With PBEsol+D3(BJ), we obtain for hexagonal BaClHO (space group P63mc, no. 186) an average high-frequency dielectric constant of 2.819, a n_avg (long-wavelength limit, mean over directions) of 1.679 and an extraordinary minus ordinary refractive index of -0.027.

With PBEsol, we obtain for orthorhombic ordered AlP0.2As0.6Sb0.2 (space group Imm2, no. 44) (remark: doubtful) an average high-frequency dielectric constant of 9.873 and a n_avg (long-wavelength limit, mean over directions) of 3.142.

With PBEsol, we obtain for trigonal CdKLiO2 (space group P3m1, no. 156) (remark: doubtful) an average high-frequency dielectric constant of 4.134, an average κL at 300 K of 3.314 W/m-K, a lattice thermal conductivity perpendicular to the c axis at 300 K of 3.755 W/m-K, a c-axis κ_lat at 300 K of 2.432 W/m-K, an isotopically pure lattice thermal conductivity κ_pure at 300 K, averaged over x, y and z of 3.338 W/m-K and a n_avg (long-wavelength limit, mean over directions) of 2.033.

With PBEsol, we obtain for triclinic Hg2MgPbS3Te (space group P1, no. 1) an average high-frequency dielectric constant of 8.592 and a n_avg (long-wavelength limit, mean over directions) of 2.931.